RbZn2(HPO4)(PO4) (space group P-1) was studied in DFT-r2SCAN, where its elastic constant (C24) equals -4.3 GPa, its elastic constant (C25) equals 3.3 GPa, its elastic constant (C26) equals 2.5 GPa, its elastic constant (C34) equals -2.6 GPa, its elastic constant (C35) equals -1.1 GPa and its elastic constant (C36) equals -1.3 GPa.
Within r2SCAN+rVV10, Ba4NS (space group C2/m) (remark: elastically unstable) is found to have an elastic constant (C11) of 34.6 GPa, an elastic constant (C12) of 6.3 GPa, an elastic constant (C13) of 9.7 GPa, an elastic constant (C22) of 39.8 GPa, an elastic constant (C23) of 13.9 GPa and an elastic constant (C33) of 40.0 GPa.
Within DFT-r2SCAN, CrFe4Pd (space group F-43m) is found to have an elastic constant (C11) of 232 GPa, an elastic constant (C12) of 103 GPa and an elastic constant (C44) of 112 GPa.
Within r2SCAN+U, La3FeO6 (space group Cmc21) is found to have an elastic constant (C11) of 190 GPa, an elastic constant (C12) of 75.1 GPa, an elastic constant (C13) of 87.6 GPa, an elastic constant (C22) of 190 GPa, an elastic constant (C23) of 88.9 GPa and an elastic constant (C33) of 232 GPa.
Ba3MnSb2O9 (space group P-3m1) was studied in r2SCAN+U, where its elastic constant (C11) equals 252 GPa, its elastic constant (C12) equals 81.9 GPa, its elastic constant (C13) equals 75.6 GPa, its elastic constant (C33) equals 264 GPa, its elastic constant (C44) equals 72.3 GPa and its elastic constant (C14) equals 10.8 GPa.
Ba10Bi4O3 (space group I4/mmm) was studied in r2SCAN+rVV10, where its elastic constant (C11) equals 72.7 GPa, its elastic constant (C12) equals 24.6 GPa, its elastic constant (C13) equals 25.6 GPa, its elastic constant (C33) equals 58.2 GPa, its elastic constant (C44) equals 19.2 GPa and its elastic constant (C66) equals 23.3 GPa.
MnRh2Ir5 (space group I4/mmm) was studied in DFT-r2SCAN, where its elastic constant (C11) equals 488 GPa, its elastic constant (C12) equals 227 GPa, its elastic constant (C13) equals 208 GPa, its elastic constant (C33) equals 487 GPa, its elastic constant (C44) equals 218 GPa and its elastic constant (C66) equals 225 GPa.
Within DFT-r2SCAN, Ti5C4O (space group Immm) is found to have an elastic constant (C44) of 187 GPa, an elastic constant (C55) of 188 GPa and an elastic constant (C66) of 196 GPa.
Within DFT-r2SCAN, LaPdCrO6 (space group P-31c) is found to have an elastic constant (C11) of 256 GPa, an elastic constant (C12) of 146 GPa, an elastic constant (C13) of 104 GPa, an elastic constant (C33) of 174 GPa, an elastic constant (C44) of 48.2 GPa and an elastic constant (C15) of 23.1 GPa.
MnVTe3 (space group P21/m) was studied in r2SCAN+rVV10, where its elastic constant (C46) equals 7.6 GPa.
ordered Na0.5Li0.5BNH5 (space group P-1) was studied in DFT-r2SCAN, where its elastic constant (C11) equals 22.1 GPa, its elastic constant (C12) equals 11.0 GPa, its elastic constant (C13) equals 13.8 GPa, its elastic constant (C22) equals 19.8 GPa, its elastic constant (C23) equals 12.7 GPa and its elastic constant (C33) equals 39.3 GPa.
Within DFT-r2SCAN, BaRhZn2 (space group R3m) is found to have an elastic constant (C11) of 106 GPa, an elastic constant (C12) of 62.8 GPa, an elastic constant (C13) of 25.2 GPa, an elastic constant (C33) of 85.6 GPa, an elastic constant (C44) of 10.7 GPa and an elastic constant (C14) of -1.1 GPa.
Within DFT-r2SCAN, Cs2Mg(H2P2O7)2·2H2O (space group P-1) is found to have an elastic constant (C44) of 8.3 GPa, an elastic constant (C55) of 7.6 GPa, an elastic constant (C66) of 10.9 GPa, an elastic constant (C14) of -0.2 GPa, an elastic constant (C15) of 1.6 GPa and an elastic constant (C16) of 9.6 GPa.
Within DFT-r2SCAN, CaZr(BO3)2 (calcium zirconium borate) (space group R-3) is found to have an elastic constant (C11) of 261 GPa, an elastic constant (C12) of 86.7 GPa, an elastic constant (C13) of 81.1 GPa, an elastic constant (C33) of 138 GPa, an elastic constant (C44) of 48.9 GPa and an elastic constant (C14) of 20.5 GPa.
Within DFT-r2SCAN, Rb4GeO4 (space group P21/c) is found to have an elastic constant (C11) of 58.6 GPa, an elastic constant (C12) of 28.1 GPa, an elastic constant (C13) of 26.1 GPa, an elastic constant (C22) of 46.1 GPa, an elastic constant (C23) of 9.3 GPa and an elastic constant (C33) of 49.8 GPa.
Yb3Pt2Ga9 (space group Immm) was studied in DFT-r2SCAN, where its elastic constant (C11) equals 170 GPa, its elastic constant (C12) equals 64.3 GPa, its elastic constant (C13) equals 58.1 GPa, its elastic constant (C22) equals 128 GPa, its elastic constant (C23) equals 55.9 GPa and its elastic constant (C33) equals 172 GPa.